Simulation summary

Compound	System	Theory	Remark	Result
decomposition of adsorbed Al(CH₃)₃ to adsorbed Al(CH₃)₂ and CH₃ over the molybdenum (110) surface with 7.1 preadsorbed CH₃ per square nanometer	1.12 nm² cell	optB88-vdW//rev-vdW-DF2	the same calculation in rev-vdW-DF2 missed its lab check on clean surfaces' barriers; the layer rearranges into a higher form than its reference, and a lower one may exist; getting through the layer probably has a higher barrier	intrinsic activation energy of the surface step, from the adsorbed reactant 0.96 eV; transition-state energy relative to the gas-phase reactant 0.28 eV
amorphous Ga2O3	Ga atom (neighbours O at 1.82, 1.83 and 1.93 Å; nearest metal Ga at 2.90 Å; 2.63 Å from the defect) with the most spin in its sphere at interstitial H (charge 0; as a hydroxyl; nearest metals Ga at 2.4 Å, Ga at 2.6 Å, Ga at 2.6 Å, Ga at 3.2 Å and Ga at 3.2 Å)	HSE06 on r2SCAN geometries	not checked against measurements; a learned potential made the glass; this method's Ga and In couplings were 30 to 70% too small in two measured radicals; the isotropic part lacks core polarization; this form is never the stable one in HSE06	a_iso for ⁶⁹Ga 2513 MHz; smallest-magnitude principal value of the ⁶⁹Ga hyperfine tensor 2436 MHz; intermediate-magnitude ⁶⁹Ga A-tensor principal component 2439 MHz; ⁶⁹Ga hyperfine tensor eigenvalue of greatest magnitude 2663 MHz